Simulation summary

Within r2SCAN, Re₂Ca₂O₇ (Cmc2₁) is found to have a heat of formation of -2.3 eV atom⁻¹. Within r²SCAN+rVV10, Ga₁₈In₁₇GdAs₃₆ (P-4m2) is found to have a volume of 25 A^3/atom. Within r²SCAN+rVV10, CsNaC₈Bi₄Se₂ (C2/m) is found to have an average surface energy of the equilibrium crystal shape of 0.32 J m⁻², a dominant facet family's share of the equilibrium crystal shape (ECS) area of 82 %, a flatness of the Wulff polyhedron of 8.1 and an elongation of the equilibrium crystal habit of 1.06. NiSiP (F-43m) was studied in r2SCAN, where its mass density equals 4.78 g cm⁻³, its energy relative to the most stable decomposition products equals 286 meV per atom, its cohesive energy equals 4.36 eV atom⁻¹ and its density of states at the Fermi level equals 0.51 per eV per atom. Within r²SCAN+rVV10, the (101) surface of Ba3AlO3NH2 (Cmce) is found to have a semilocal ionisation potential IP = E_vac − E_V of 2.67 eV and a χ (semilocal DFT) of -0.92 eV. A (110)-oriented surface of InScCu₂Sr₄O₆Se₂ (P2₁/m) was studied in r2SCAN, where its surface energy σ equals 0.8 J m⁻². Pa2CuAu3 (Fmmm) was studied in r2SCAN (remark: the magnetic order is undecided), where its net magnetic moment μ equals 0.0 μB/atom. A (001)-oriented surface of kesterite ZnAg₂SiSe₄ was studied in r2SCAN (remark: may be polar), where its surface energy σ equals 0.5 J m⁻². Al₃₉AsP₄₀ (Cm) was studied in r2SCAN, where its mass density equals 2.38 g cm⁻³, its energy relative to the most stable decomposition products equals 31 meV per atom and its cohesive energy equals 4.18 eV atom⁻¹. Na2MgAlGe2 (P-4m2) was studied in r2SCAN, where its heat of formation equals -0.2 eV atom⁻¹. Nb₂Ga₂Sr₃BaO₁₂ (P4₂/mcm) was studied in r2SCAN, where its net magnetic moment μ equals 0.0 μB/atom. Be7HgPo6Te2 (C2) was studied in r2SCAN, where its bulk modulus B_0 equals 50 GPa.